crystal  symmetry  method  formation energy [eV per atom]
MgAl2Te4  I-4  r²SCAN+rVV10  -0.7